First-principles data

r2SCAN run on Ni2Cu (I4/mmm) finished: colour parameter L* = 85, CIE a* = 1, yellowness (b*) = 4, CIELAB chroma C* = 4
r2SCAN run on Ca3Ga3Ge3O14 (P321) finished: magnetic moment = 0.04 μB/atom
r2SCAN run on Al4La2Pt3Zn (P-4m2) finished: Pt–Al nearest-neighbor distance = 2.51 Å, Zn–Al nearest-neighbor distance = 2.56 Å, La–Al nearest-neighbor distance = 3.31 Å
r2SCAN run on Al3Ni5 (Pbam) finished: average volume per atom = 11.3 Å^3/atom
r2SCAN run on Ge2RuSc2 (P4/mbm) (remark: elastically unstable) finished: single-crystal elastic constant C11 = 103 GPa, single-crystal elastic constant C12 = 251 GPa, single-crystal elastic constant C13 = 73.8 GPa, single-crystal elastic constant C33 = 194 GPa, single-crystal elastic constant C44 = 81.8 GPa, single-crystal elastic constant C66 = 99.7 GPa
r2SCAN+rVV10 run on Br8MgRb3Tl3 (R-3m) finished: valence-band hole effective mass within the ab plane = 2.5 m_0, hole effective mass along the c axis = 0.82 m_0
r2SCAN run on In4O7Rb2 (P-31m) finished: electron DOS effective mass = 0.28 m_0, CB effective density of states at room temperature = 3.7e+18 cm⁻³, splitting between the lowest and second-lowest conduction bands = 3.19 eV, mh* = 3.4 m_0, hole DOS mass mdh = 10 m_0, effective valence band density of states (300 K) = 8.5e+20 cm⁻³
r2SCAN+rVV10 run on C18H10Cl2O2 (P-1) finished: 2p orbital population per C atom (occupied states) = 2.7, centre of gravity of the occupied C 2p states with respect to the top of the valence band = -4.70 eV, 1s orbital population per H atom (occupied states) = 0.7, centre of gravity of the occupied H 1s states with respect to the top of the valence band = -5.61 eV, 2p orbital population per O atom (occupied states) = 4.5, centre of gravity of the occupied O 2p states with respect to the top of the valence band = -3.66 eV
HSE06 run on SrPb2Br6·5H2O (C2/c) finished: theoretical energy band gap = 4.51 eV
r2SCAN run on AuBa6Pd2Rh (R3) finished: (ρλ)_max (worst transport axis) = 54.4 ×10⁻¹⁶ Ω m², spin polarization of the current = -22 %
r2SCAN run on FeRuSi2 (P4/mmm) finished: maximum spin moment within an atomic sphere = 0.55 μB
r2SCAN+rVV10 run on InTe (Pm-3m) finished: DOS(EF) = 0.58 per eV per atom
r2SCAN+rVV10 run on C8H24MnN2Se10Sn4 (I-4) finished: mean combined spin moment of each Mn atom and the polarization it induces = 5 μB
r2SCAN+rVV10 run on Ag3Bi3Se8Sn (R-3m) finished: average volume per atom = 25.5 Å^3/atom
r2SCAN run on Mg2InAlF8 (C2/m) finished: electron DOS effective mass = 1.7 m_0, CB effective density of states at room temperature = 5.5e+19 cm⁻³, splitting between the lowest and second-lowest conduction bands = 1.09 eV, mh* = 1.9 m_0, hole DOS mass mdh = 3.8 m_0, effective valence band density of states (300 K) = 1.9e+20 cm⁻³
r2SCAN run on InPd2SnSr (P4/nmm) finished: reflectance at 450 nm = 42 %, reflectance at 550 nm = 68 %, reflectance at 633 nm = 71 %, reflectance at 650 nm = 73 %
HSE06 run on CaLi2O4Ti (I-42m) finished: theoretical smallest direct gap = 6.25 eV, bandgap calculated with spin–orbit coupling (SOC) = 6.24 eV
r2SCAN run on K2O6OsRb3 (C2/m) finished: average net Bader charge per Rb atom = 0.83 e, average net Bader charge per K atom = 0.83 e, average net Bader charge per Os atom = 2.72 e, average net Bader charge per O atom = -1.15 e
r2SCAN run on CmSi2 (I4_1/amd) finished: Vzz(Si) = -2.54 ×10²¹ V/m², ηQ(Si) = 0.07
r2SCAN run on Ca3CrN3 (P63/m) finished: shear modulus of elasticity = 45.7 GPa, Young's modulus of elasticity = 114 GPa, ν = 0.25, ρ = 3.12 g/cm3, bulk modulus = 75.2 GPa, universal anisotropy factor AU = 0.05
r2SCAN+rVV10 run on BrClSn (Pnma) finished: centre of gravity of the occupied Cl 3p states with respect to the top of the valence band = -2.70 eV
r2SCAN run on Ga3Mg2Zn (Fmmm) finished: reflectance dip wavelength = 410 nm, dip reflectivity R_dip = 65 %
r2SCAN+U run on Cr5Mn3O16 (Cm) finished: DOS(EF) = 0.27 per eV per atom
r2SCAN shifted to the HSE06 gap run on CaMn2NP (Cmcm) finished: static index of refraction (electronic only) = 3.65, high-frequency dielectric constant ε∞ = 13.3, index of refraction n for 589 nm light = 4.61, double refraction at long wavelengths = 0.524, optical anisotropy Δn (589 nm) = 0.446, direct absorption edge (α = 1 μm⁻¹) = 1.36 eV
HSE06 run on CdIn2I2Br2 (C2/m) finished: theoretical smallest direct gap = 2.38 eV, bandgap calculated with spin–orbit coupling (SOC) = 2.22 eV, theoretical lowest direct energy gap with spin–orbit effects = 2.37 eV
r2SCAN run on Cd2KO10P3 (P2_1/m) finished: electron band mass = 0.49 m_0
r2SCAN shifted to the HSE06 gap run on EuBi(PO4)2 (I-4m2) finished: static index of refraction (electronic only) = 1.84, high-frequency dielectric constant ε∞ = 3.37, index of refraction n for 589 nm light = 1.89, double refraction at long wavelengths = 0.106, optical anisotropy Δn (589 nm) = 0.124, Abbe number (νd) = 13
r2SCAN run on AsGaLaNiRh (P4/nmm) finished: Vzz(La) = 4.26 ×10²¹ V/m², ηQ(La) = 0.00, absolute value of the nuclear quadrupole coupling constant of lanthanum = 21.2 MHz, highest La NQR frequency = 4.55 MHz, Vzz(Ni) = 1.60 ×10²¹ V/m², ηQ(Ni) = 0.00
r2SCAN run on ordered IrGa0.2Al0.8 (P4/mmm) finished: (ρλ)_max (worst transport axis) = 24.9 ×10⁻¹⁶ Ω m²
r2SCAN run on F6HgTe (P-31c) finished: mn* parallel to the (001) plane = 0.77 m_0, me* along c = 0.64 m_0
r2SCAN run on ordered Sr0.5Ca0.5RuO4 (P-3m1) finished: theoretical smallest direct gap = 1.21 eV
r2SCAN+rVV10 shifted to the HSE06 gap run on Cl6H8N2Pu (Fm-3m) finished: static index of refraction (electronic only) = 1.73, high-frequency dielectric constant ε∞ = 3.01, index of refraction n for 589 nm light = 1.77, Abbe number (νd) = 31, direct absorption edge (α = 1 μm⁻¹) = 3.40 eV, theoretical energy difference ΔE (absorption onset minus band gap) = 0.35 eV